According to DFT-PBEsol, ordered Ge₀.₂₅Si₀.₇₅O₂ (space group R3m, rhombohedral) has a calculated E_g (direct) of 4.624 eV.
According to DFT (LDA), Cd6S3Se2Te (space group Cm) (+0.5% uniaxial strain along [100]) (remark: doubtful: the gap is so narrow that the bands may be inverted) has a hole effective mass (harmonic mean over directions) of 0.145 m0.